r²SCAN predicts that the (010) surface plane of Al5CuPtSr [Imm2, #44] (film thickness 14.6 Å) has a DOS within ~0.2 eV of EF of 0.292 states/eV per atom.

SOGGA predicts that the (110) surface plane of CuTa5W4 [P4/mmm, #123] (film thickness 6.8 Å) has a workfunction of 4.85 eV.

PET-OMat-S (machine-learned potential) predicts that a neutral indium vacancy (site 6 of 6) in AsIn6N5 [P3m1, #156] (36-atom simulation cell, with respect to the elemental phases) has a defect formation energy of 4.58 eV.

GGA-PBEsol predicts that a (110) film of Sn (about 8 Å thick) has a workfunction of 4.15 eV.

GGA-PBEsol predicts that WPtAu [P4/nmm] has a DOS within ~0.2 eV of EF of 0.433 states/eV per atom.

MACE-MPA-0+D3(BJ) (machine-learned potential) predicts that CdMgS2 [Cm, #8] has a bulk modulus K of 59 GPa.

CHGNet 0.3.0 (machine-learned potential) predicts that the (11-20) surface of CaMg2AsSb [P3m1] (6.7 Å film) has a surface energy per unit area of 0.38 J m⁻².

HISS gives the (100) surface plane of BLaS3 [P2_1/m, #11] (film thickness 10.0 Å) an E_vac − E_CBM of 3.58 eV.